{"compound": "K7Th6F31", "space_group": "R3", "method": "r²SCAN, harmonic", "one-dimensional root-mean-square displacement of fluorine at 298 K from r2SCAN [Å]": 0.132}
{"compound": "monoclinic KHg2F5", "space_group": "P21/c", "system": "element: F", "method": "r²SCAN, harmonic", "one-dimensional root-mean-square displacement of fluorine at 298 K from r2SCAN [Å]": 0.134}